DFT results

Task: estimate the HSE06 result for K2Cd2STeSe (#8) (biaxial ε_∥ = +1.5%, (001) plane).
Answer: volume 32.8 Å³ per atom

Task: estimate the MACE-MPA-0 (machine-learned potential) result for Fe5PtPdNi (#38) (biaxial ε_∥ = -0.5%, (001) plane).
Answer: volume 12.9 Å³ per atom